Computed values

Q: What does harmonic transition-state theory on RPBE//rev-vdW-DF2 give for CH<sub>3</sub>CH<sub>2</sub>CHC(ads) → CH<sub>3</sub>CHCHC(ads) + H(ads) on the Ir(100) surface?
A: The log10(k<sub>f</sub>/s⁻¹) at 200 °C is 5.8, the log10(k<sub>f</sub>/s⁻¹) at 300 °C is 7.0, the log10(k<sub>f</sub>/s⁻¹) at 400 °C is 7.8 and the lg(k<sub>rev</sub>/s⁻¹) at 300 °C, site-normalised, unit coverages is 5.2.

Q: What does r²SCAN give for an O atom (bonded to 1 Ga and 2 Zn at 1.82 to 1.97 Å) (the higher in coupling of 2 such) in amorphous Ga-Zn-O with Ga:Zn = 1:5 (sample 4, generated by quenching, no defect introduced) (remark: such values missed their lab check; a learned potential made the glass)?
A: The electric quadrupole coupling constant C_Q of the O-17 nucleus is 5.66 MHz and the η (EFG) is 0.11.